crystal, space group, system, functional, result, experiment
copper indium telluride, I-42d, temperature: 300, r²SCAN+rVV10, lattice thermal conductivity along c at 300 K by the Boltzmann equation in r2SCAN 8.08 W/(m K), "thermal conductivity = 4.9 W/(m K) (chalcopyrite, 300 K)"
Li3AuS2, Ibam, temperature: 300, r2SCAN, lattice thermal conductivity along c at 300 K by the Boltzmann equation in r2SCAN 3.75 W/(m K); rise in the lattice thermal conductivity in r2SCAN at 300 K with one isotope of each element 0.7 %, -
Zn3Te2Se, Imm2, temperature: 300, r2SCAN, lattice thermal conductivity along c at 300 K by the Boltzmann equation in r2SCAN 11.24 W/(m K); rise in the lattice thermal conductivity in r2SCAN at 300 K with one isotope of each element 4.0 %, -
Cd2SiS4, I-4, temperature: 300, r2SCAN, lattice thermal conductivity along c at 300 K by the Boltzmann equation in r2SCAN 3.67 W/(m K), -
alumina, Pna21, "temperature: 300, grain: 20", r2SCAN, lattice thermal conductivity along c at 300 K by the Boltzmann equation in r2SCAN 6.56 W/(m K), "Al2O3 (sapphire, R-3c): thermal conductivity = 0.4 W/(cm K) (single crystal, along c, 300 K)"
Mg2ZnTe3, Cmc21, "temperature: 300, grain: 50", r2SCAN, lattice thermal conductivity along c at 300 K by the Boltzmann equation in r2SCAN 11.37 W/(m K); share of the lattice thermal conductivity in r2SCAN at 300 K that is left in grains of 50 nm 30.2 %, -
Ca3SnSe4, R-3m, temperature: 300, r2SCAN, lattice thermal conductivity along c at 300 K by the Boltzmann equation in r2SCAN 1.35 W/(m K), -
indium gallium zinc oxide, P21/m, temperature: 300, r2SCAN, lattice thermal conductivity along c at 300 K by the Boltzmann equation in r2SCAN 7.75 W/(m K); rise in the lattice thermal conductivity in r2SCAN at 300 K with one isotope of each element 0.83 %, -
antifluorite magnesium germanide, -, -, r2SCAN, lattice thermal conductivity along c at 300 K by the Boltzmann equation in r2SCAN 10.14 W/(m K), "thermal conductivity = 0.1 W/(cm K), or 10 W/(m K) (298 K, modulated Angström method)"
CuMgInTe3, C2221, temperature: 300, r2SCAN, lattice thermal conductivity along c at 300 K by the Boltzmann equation in r2SCAN 7.38 W/(m K), -
Mg2HgTe3, Imm2, "temperature: 300, grain: 20", r²SCAN+rVV10, lattice thermal conductivity along c at 300 K by the Boltzmann equation in r2SCAN 1.53 W/(m K), -
ZrSnO4, P2/c, temperature: 300, r2SCAN, lattice thermal conductivity along c at 300 K by the Boltzmann equation in r2SCAN 13.79 W/(m K), -